α-Al2O3, Mo on the Al site (Mo_{Al}), spin state with total moment 0 μB for defect charge +3 and 1 μB for defect charge +2 by HISS (remark: this method missed its lab check) => ε(3+/2+) − E_v 1.68 eV, E_c − ε(3+/2+) 7.76 eV
monoclinic ZrO2 (space group P21/c), Ti on Zr's site, net spin 0 μB at charge 0 and 1 μB at charge -1 by HISS (remark: this method missed its lab check) => ε(0/-) − E_v 3.89 eV, E_c − ε(0/-) 2.25 eV